First-principles data

compound & case & theory & remark & desorption energy of the etch product [eV] \\
\hline
HfO₂(1̄11) (monoclinic, fluorinated surface, 18.3 F/nm²) & reaction Hf(OCH3)2* + 2 F* → Hf vacancy + HfF2(OCH3)2(g) at a top Hf atom (originally bonded to already come out onto the surface, 6.3 Å from its site, and has 6 F), in a rebuilt form of the surface, 1.31 nm² cell & r2SCAN+rVV10 & not checked against measurements; includes a rearrangement of the surface; the surface has many rebuilt forms, and lower ones may exist; the surface is metastable, as it has a lower form & 3.48 \\
bare wurtzite ZnO(10-10) & reaction ZnCl2(NMe3)* + 2 H* (on O) → Zn vacancy holding 2 H + ZnCl2(NMe3)(g) at a top Zn atom (originally bonded to 3 O), 1.34 nm² cell & ωB97M-V//r2SCAN+rVV10 & not checked against measurements; a state may be metastable & 3.23 \\
GaF₃(011̄2) at its fivefold site & reaction Ga(CH3)* + 2 F* → Ga vacancy + GaF2(CH3)(g) at a top Ga atom (originally bonded to 5 F), 2.01 nm² cell & r2SCAN+rVV10 & not checked against measurements; a state may be metastable & 3.73 \\
(001) CuCl₂ & reaction Cu(PMe3)* + 2 Cl* → Cu vacancy + CuCl2(PMe3)(g) at a top Cu atom (originally bonded to 4 Cl), 1.67 nm² cell & r2SCAN+rVV10 & not checked against measurements; a lower magnetic state may exist; a state may be metastable & 2.49 \\
amorphous AlF3 & reaction AlBr* + 2 F* → Al vacancy + AlF2Br(g) at a top Al atom (originally bonded to 5 F), 1.39 nm² cell & ωB97M-V//r2SCAN+rVV10 & not checked against measurements; one site of one small amorphous model & 4.09 \\
(100) HfF₄ & reaction HfH* + 3 F* → Hf vacancy + HfHF3(g) at a top Hf atom (originally bonded to 6 F), 1.52 nm² cell & RPBE//r2SCAN+rVV10 & not checked against measurements & 0.85 \\
ZnF2(110) & reaction Zn(hfac)2* → Zn vacancy + Zn(hfac)2(g) at a top Zn atom (originally bonded to 5 F), 1.65 nm² cell & rev-vdW-DF2//r2SCAN+rVV10 & not checked against measurements; a state may be metastable; a structure isn't fully relaxed & 1.59 \\
α-Al₂O₃(0001) slab with a fluorinated surface holding 15.3 F per nm² & reaction Al(HCOO)3* → Al vacancy + Al(HCOO)3(g) at a top Al atom (originally bonded to 3 O and 3 F), 1.37 nm² cell & HSE06-D3(BJ)//r2SCAN+rVV10 & not checked against measurements & 2.93 \\
δ-ZnCl2(100) & reaction Zn(N2H4)2* + 2 Cl* → Zn vacancy + ZnCl2(N2H4)2(g) at a top Zn atom (originally bonded to 4 Cl), 1.82 nm² cell & r2SCAN+rVV10 & not checked against measurements & 2.76 \\
(101̄4) NiCl₂ & reaction Ni(CH3COO)* + Cl* → Ni vacancy + NiCl(CH3COO)(g) at a top Ni atom (originally bonded to 5 Cl), 1.44 nm² cell & rev-vdW-DF2//r2SCAN+rVV10 & not checked against measurements & 2.71 \\
surface-fluorinated rutile-type SnO₂(110) with an areal F density of 9.3 nm⁻² & reaction SnCl2* + 2 F* → Sn vacancy + SnF2Cl2(g) at a top Sn atom (originally bonded to 5 O and 1 F), 1.29 nm² cell & RPBE//r2SCAN+rVV10 & not checked against measurements; a state may be metastable; sensitive to the slab's thickness & 0.03 \\
MgCl2(10-14) & reaction Mg(CH3CN)* + 2 Cl* → Mg vacancy + MgCl2(CH3CN)(g) at a top Mg atom (originally bonded to 5 Cl), 1.56 nm² cell & RPBE//r2SCAN+rVV10 & not checked against measurements & 1.57 \\
fluorinated (111) facet of bixbyite In₂O₃ carrying 3.4 F per square nanometre & reaction In(CH3)2* + F* → In vacancy + InF(CH3)2(g) at a top In atom (originally bonded to 3 O and 3 F), 1.78 nm² cell & RPBE//r2SCAN+rVV10 & not checked against measurements; a state may be metastable & 1.07 \\
β-ZrF₄(100) slab with one ZrF₄ unit added & reaction Zr(TMEDA)* + 4 F* → ZrF4(TMEDA)(g) (TMEDA = tetramethylethylenediamine) at the added Zr atom (originally bonded to 6 F), 1.54 nm² cell & rev-vdW-DF2//r2SCAN+rVV10 & not checked against measurements & 1.95 \\
clean (111) surface of Cu₂O & reaction Cu(hfac)* + H* (on O) → Cu vacancy holding 1 H + Cu(hfac)(g) at a top Cu atom (originally bonded to 1 O), 1.24 nm² cell & r2SCAN+rVV10 & not checked against measurements; its electronic state is in doubt & 3.24 \\
(101̄0) LaCl₃ & reaction La(THF)* + 3 Cl* → La vacancy + LaCl3(THF)(g) at a top La atom (originally bonded to 8 Cl), 1.96 nm² cell & ωB97M-V//r2SCAN+rVV10 & not checked against measurements & 5.40 \\
clean (100) surface of MgO & reaction MgCl2(NH3)2* + 2 H* (on O) → Mg vacancy holding 2 H + MgCl2(NH3)2(g) at a top Mg atom (originally bonded to 5 O), 1.41 nm² cell & ωB97M-V//r2SCAN+rVV10 & not checked against measurements; a state may be metastable & 2.47 \\
HfF₄(100) with a single extra HfF₄ formula unit & reaction Hf(NH3)2* + 4 F* → HfF4(NH3)2(g) at the added Hf atom (originally bonded to 6 F), 1.52 nm² cell & ωB97M-V//r2SCAN+rVV10 & not checked against measurements & 3.44 \\
amorphous-state AlOF & reaction Al(Me2amd)* + 2 F* → Al vacancy + AlF2(Me2amd)(g) (Me2amd = N,N'-dimethylacetamidinate) at a top Al atom (originally bonded to 4 F and 2 O), in a rebuilt form of the surface, 1.39 nm² cell & RPBE//r2SCAN+rVV10 & not checked against measurements; one site of one small amorphous model & 2.10 \\
F-covered amorphous HfO₂ (6.7 F atoms/nm²) & reaction Hf(NMe2)2* + 2 F* → Hf vacancy + HfF2(NMe2)2(g) at a top Hf atom (originally bonded to 5 F and 1 O), 1.19 nm² cell & HSE06-D3(BJ)//r2SCAN+rVV10 & not checked against measurements; one patch of a glass that a learned potential made; the surface is metastable, as it has a lower form & 4.89 \\
ScF₃(100) at its fivefold site & reaction Sc(C2H5)* + 2 F* → Sc vacancy + ScF2(C2H5)(g) at a top Sc atom (originally bonded to 5 F), 1.62 nm² cell & RPBE//r2SCAN+rVV10 & not checked against measurements; the vacancy's form may be peculiar to r2SCAN+rVV10 & 3.93 \\
clean β-Ga₂O₃(010) & reaction Ga(CF3COO)3* + 3 H* (on O) → Ga vacancy holding 3 H + Ga(CF3COO)3(g) at a top Ga atom (originally bonded to 3 O), 1.37 nm² cell & r2SCAN+rVV10 & not checked against measurements; a state may be metastable; crowded by its periodic images; the surface is metastable, as it has a lower form & 5.42 \\
(110) NiF₂ & reaction Ni(acac)* + F* → Ni vacancy + NiF(acac)(g) at a top Ni atom (originally bonded to 5 F), 1.20 nm² cell & HSE06-D3(BJ)//r2SCAN+rVV10 & not checked against measurements & 4.96 \\
MnCl2(10-14) & reaction Mn(acac)2* → Mn vacancy + Mn(acac)2(g) at a top Mn atom (originally bonded to 5 Cl), 1.58 nm² cell & ωB97M-V//r2SCAN+rVV10 & not checked against measurements & 2.70 \\
CoCl2(10-14) & reaction CoH* + Cl* → Co vacancy + CoHCl(g) at a top Co atom (originally bonded to 5 Cl), 1.49 nm² cell & RPBE//r2SCAN+rVV10 & not checked against measurements; a structure isn't fully relaxed; another spin state is close in energy & 1.23 \\
(100) AgCl & reaction Ag(PMe3)2* + Cl* → Ag vacancy + AgCl(PMe3)2(g) at a top Ag atom (originally bonded to 4 Cl), 1.81 nm² cell & rev-vdW-DF2//r2SCAN+rVV10 & not checked against measurements; a state is an ion pair, not a neutral adsorbed molecule; a state may be metastable; the whole slab distorted, so it may not be the real surface & 2.01 \\